Q: What does r²SCAN give for As replacing P in KH2PO3Te (Cm) (substituted fraction x = 1/4) (remark: doubtful)?
A: The substitution energy is 2.57 eV.

Q: What does PET-OMat-S (machine-learned potential) give for Pb replacing In (site 2 of 2) in AlGa3In2N6 (P3m1) (substituted fraction x = 1/8)?
A: The substitution energy is 2.02 eV.

Q: What does vdW-DF-cx give for V substituting for Sn in Cu2ZnSnSe4 (I-42m) (1 in 4) (remark: doubtful: it includes the strain energy of another functional's geometry)?
A: The substitution energy is -0.09 eV.

Task: estimate the DFT-LDA result for F replacing O (next to 3 Mg and 2 Zn) in ordered Mg0.5Zn0.5O (P-6m2) (substituted fraction x = 1/16) (remark: doubtful: it includes the strain energy of another functional's geometry).
Answer: substitution energy 0.66 eV

Q: What does PET-OMat-S (machine-learned potential) give for Ge replacing P in Al2NP (R3m) (substituted fraction x = 1/7) (remark: doubtful: it includes the strain energy of another functional's geometry)?
A: The substitution energy is 1.90 eV.

Q: What does GGA-PBE give for Cu replacing Ni in beta-GaNi (substituted fraction x = 1/16)?
A: The substitution energy is 0.70 eV.

Q: What does GGA-PBEsol give for Cl replacing C (site 1 of 2) in epsilon-tungsten semicarbide (substituted fraction x = 1/9)?
A: The substitution energy is 5.55 eV.

Q: What does MACE-MPA-0 (machine-learned potential) give for Sn substituting for As in ilmenite-type LiAsO3 (R-3) (1 in 8)?
A: The substitution energy is 0.16 eV.